Calculated properties

Task: estimate the r2SCAN+rVV10 result for Os_1/α-Al₂O₃(0001) (adatom on the bare support).
Answer: distance to the closest O atom at the energetically most favorable site 2.18 Å, vertical adatom height in the most favourable adsorption site, referenced to the clean surface's outermost atom 1.61 Å, Bader charge at the most stable site -0.04 e and absolute value of the Hirshfeld-projected spin moment on the adatom, most stable site 3.71 Bohr magnetons

Task: estimate the r2SCAN+rVV10 result for a lone indium adatom on the bare (-111) facet of monoclinic-phase ZrO₂.
Answer: distance to the closest O atom at the energetically most favorable site 2.32 Å, vertical adatom height in the most favourable adsorption site, referenced to the clean surface's outermost atom 1.18 Å, Bader charge at the most stable site 0.30 e and absolute value of the Hirshfeld-projected spin moment on the adatom, most stable site 0.38 Bohr magnetons